Simulation summary

Calculations on the reaction chain-C6* → CCCC* + C2* on Al-terminated γ-TiAl(110) (chain-C6: a chain of bare carbon atoms) with harmonic transition-state theory on rev-vdW-DF2 (remark: this method missed its lab check on barriers) yield a log10 k_fwd (s⁻¹) at 200 °C of 2.7, a log10 k_fwd (s⁻¹) at 300 °C of 4.6, a log10 k_fwd (s⁻¹) at 400 °C of 5.9 and a log₁₀(k_−1/s⁻¹), reverse step, per site with θ = 1 for each reacting adsorbate, T = 300 °C of 8.9.
Calculations on the reaction Ru(PhEt)(Et-chd) → C16H21Ru* + H* (by C-H scission; Ru(PhEt)(Et-chd) = (1-ethyl-1,4-cyclohexadiene)(ethylbenzene)ruthenium) on Cu2O(100) with 5.6 bridging OH per nm² (a model of copper's native oxide) (1.43 nm² cell) with r²SCAN+rVV10 (remark: this method missed its lab check on barriers; a lower path may exist; crowded by its periodic images) yield an activation barrier relative to the adsorbed state of 1.50 eV and a ΔETS (vs. separated reactants) of 0.29 eV.
Calculations on the reaction O-H* + Hf(NMe2)4 → O-Hf(NMe2)3* + HNMe2 (Hf(NMe2)4 = tetrakis(dimethylamido)hafnium) at a full inhibitor layer of bis(dimethylamino)dimethylsilane (bound by SiMe2(NMe2)2 + H* → SiC4H12N* + C2H7N; 2.0 per nm²), less one molecule per cell, on β-Si₃N₄(0001) with 6.0 OH/nm² and 6.0 NH/nm² (1.50 nm² cell, gas at 10 Pa) with transition-state theory on optB88-vdW//r²SCAN+rVV10 (remark: not checked against measurements; an unconfirmed saddle; the slab has a lower form; with estimated vibrations) yield a log10(k/s⁻¹) from the adsorbed state at 250 °C of 11.5, a common logarithm of the rate coefficient for the reverse process (per second) at 250 °C of 9.8 and a log10 of the reaction probability per surface collision at 250 °C of 0.0.
With RPBE//r²SCAN+rVV10, we obtain for the reaction Mg(C5H5)2(g) + NH2* → NH(MgC5H5)* + C5H6(g) (exchange with a surface group; the two bonds swap partners) at a surface Ga atom on H-passivated Al₀.₂₅Ga₀.₇₅N(0001), except at the reaction site (H on three top atoms in four, a neighbouring Ga bears H, 1.04 nm² cell) (remark: not checked against measurements; one random arrangement of the alloy; the surface rearranged as it relaxed) an overall reaction energy, from separated reactants to separated products of 0.29 eV, an energy of the adsorbed products relative to the separated reactants, before desorption of 0.56 eV and an energy cost of desorbing the gaseous product from the surface of -0.26 eV.
With r²SCAN + spin-orbit coupling, we obtain for CaAuCd (Pnma) (r2SCAN structure, axes b < a < c) a specific Sharvin conductance, (001) plane of 0.370 ×10¹⁵ S/m², a specific Sharvin conductance, (100) plane of 0.350 ×10¹⁵ S/m², a specific Sharvin conductance, (010) plane of 0.439 ×10¹⁵ S/m², a specific Sharvin conductance, (110) plane of 0.452 ×10¹⁵ S/m², a specific Sharvin conductance, (101) plane of 0.372 ×10¹⁵ S/m² and a specific Sharvin conductance, (011) plane of 0.451 ×10¹⁵ S/m².
Calculations on a V_Si-F_C pair in 4H-SiC (4H polytype, charge +1, spin 1, on the hexagonal site of Si and the quasi-cubic site of C, about Cs symmetry, nucleus: Si with 4 C at 1.83 to 1.91 Å, 1.83 Å from the atom with the most spin, mean of 2 alike, the higher in isotropic coupling's size of 2 such) with r²SCAN on HSE06 geometries yield a local spin population from Voronoi analysis of 0.001 electrons.
With HSE06 ΔSCF on r²SCAN+rVV10 geometries, we obtain for an F atom (in F5W; bonded to W, and to Zn of the surface) of the adsorbed product of the step O-H* + WF6 → O-WF5* + HF on hydroxylated w-ZnO(0001) with a bridging OH coverage of 5.6 nm⁻² (coverage 0.92 per nm²) (remark: not checked against measurements; the slab has an unscreened polarization field; the product may have lower forms) a F 1s binding energy minus that of F bonded to W in gaseous WF₆ of -5.86 eV.
With PBE0-D3(BJ), we obtain for gaseous GaCl2(NC4H8) (NC4H8: pyrrolidino) a central-atom-to-ligand Ga-Cl distance of 2.118 angstrom, a central-atom-to-ligand Ga-N distance of 1.780 angstrom, an intrinsic atomic orbital charge on the central Ga of 0.86 e and a central-atom Ga charge from Bader charge analysis of 1.62 e.
With r²SCAN with HSE06 band edges, we obtain for Auᵢ in alpha-Al₂O₃ (R3̄c, No. 167) (remark: a lower state may be missing; the carriers may be the host's own; a further charge may be stable) a lowest stable net charge of -1 e.
With ωB97M-V/C-PCM//B3LYP-D4, we obtain for the aqueous cleavage of the Si-O bond of Si(OH)3-OH by HF (1 further explicit water, etchant at 1 mol/L, an alternative to the lowest path found, associative path) (remark: this method missed its lab check) a largest free energy barrier at 25 °C measured from the reactants or any preceding minimum of 88.3 kJ mol⁻¹.
With transition-state theory on optB88-vdW//r²SCAN+rVV10, we obtain for the reaction SiMe3(NMe2) → SiMe3* + NMe2* (SiMe3(NMe2) = (dimethylamino)trimethylsilane) on wurtzite CoO(0001) with 5.7 bridging OH per nm² (a model of cobalt's native oxide) (1.40 nm² cell, gas at 10 Pa) (remark: r2SCAN+rVV10 missed its lab check on sticking probabilities; a higher saddle may lie on the way; no saddle was found; the product can fall back, so it assumes a further step that takes 1 s; this method nearly closes the oxide's gap; with estimated vibrations) a common logarithm of the net per-site reaction rate in s⁻¹ at 150 °C, competition from other reactions ignored of -1.9, a common logarithm of the net per-site reaction rate in s⁻¹ at 250 °C, competition from other reactions ignored of -4.3, a common logarithm of the net per-site reaction rate in s⁻¹ at 350 °C, competition from other reactions ignored of -5.9 and a common logarithm of the net per-site reaction rate in s⁻¹ at 450 °C, competition from other reactions ignored of -7.0.
With rev-vdW-DF2//r²SCAN+rVV10, we obtain for the reaction H2 → H* + H* on disordered RuO₂ layer on Ru(0001), with 3.8 OH per nm² (a model of ruthenium's native oxide) (1.57 nm² cell) (remark: r2SCAN+rVV10 missed its lab check on barriers; its electronic state is in doubt; one patch of a glass that a learned potential made) an activation barrier relative to the adsorbed state of 0.05 eV and a ΔETS (vs. separated reactants) of -0.10 eV.